DFT results

| Crystal | Symmetry | System | Method | Remark | Result |
|---|---|---|---|---|---|
| AsGaCl6 | R-3 | - | LMBJ | doubtful | mh* (harmonic average over directions) 1.950 m0 |
| rhombohedral Mg₂SnPbSe₄ | R3m, #160 | - | SG4 | doubtful: the gap is so narrow that the bands may be inverted | mh* (harmonic average over directions) 0.182 m0 |
| monoclinic SbSe₂ | C2/m, #12 | under biaxial strain of -1% in the (001) plane | r2SCAN+D3(BJ) | - | mh* (harmonic average over directions) 0.269 m0; energy difference ΔE with respect to the unstrained lattice 1.506 meV atom⁻¹; average in-plane stress (tensile positive) -0.887 GPa |
| rhombohedral B₆As (boron subarsenide) | R3̄m, #166 | under +2.25% shear between [0001] and [112̄0] | PBEsol | doubtful: the result may have an error that comes from the set-up or the analysis | mh* (harmonic average over directions) 0.697 m0 |